Calculated properties

With PBE, we obtain for ThCr2Si2-type Pd2LaAs2 a DOS within ~0.4 eV of EF of 0.371 states/eV per atom.

With PBE, we obtain for Ru_P^{0} (next to 6 Ru and 3 Zr) in trigonal zirconium ruthenium phosphide (ZrRuP) (P31m) (27 atoms/cell) a DOS within ~0.4 eV of EF of 0.510 states/eV per atom.

Calculations on v_Sn^{0} (site 2 of 2) in trigonal SnGe2 (P3m1) (24 atoms/cell) with PBEsol yield a DOS within ~0.4 eV of EF of 0.280 states/eV per atom.

Calculations on v_Ag^{0} (site 1 of 2) in orthorhombic Zn3Ag3Ge2 (Pmm2) (32 atoms/cell) with PBE (remark: doubtful) yield a DOS within ~0.4 eV of EF of 0.298 states/eV per atom.

With r2SCAN, we obtain for Co_Fe in hexagonal Al9Fe2Ba (P6/mmm) (substitution level 1/4) (remark: doubtful) a DOS within ~0.4 eV of EF of 0.429 states/eV per atom.

Calculations on cubic SnPd2Li (Fm-3m) with PBE yield a DOS within ~0.4 eV of EF of 0.412 states/eV per atom.

Calculations on rhombohedral Sn2Ni3S2 (R-3m) with AM05 (remark: doubtful) yield a DOS within ~0.4 eV of EF of 0.476 states/eV per atom.

With PBE, we obtain for Br_Se in rhombohedral SnLiTeSe (R3m) (25% Br-doped) a DOS within ~0.4 eV of EF of 0.353 states/eV per atom.

With PBE, we obtain for Pb substituting for Sn (next to 4 Au and 2 Cu) in AuCuSnBi (Pmm2) (25% Pb) a DOS within ~0.4 eV of EF of 0.407 states/eV per atom.

Calculations on monoclinic SnHfSe4 (P2/m) with optB88-vdW yield a DOS within ~0.4 eV of EF of 0.284 states/eV per atom and an E_mix (ref. SnSe2 and HfSe2, both P-3m1) of 49.10 meV per atom.

Calculations on La_Ba in trigonal Ba3P (P-31m) (substitution level 1/18) with PBEsol yield a DOS within ~0.4 eV of EF of 1.438 states/eV per atom.

With PBE, we obtain for monoclinic ordered Ge0.5Si2.5PN3 (Pm) a DOS within ~0.4 eV of EF of 0.197 states/eV per atom.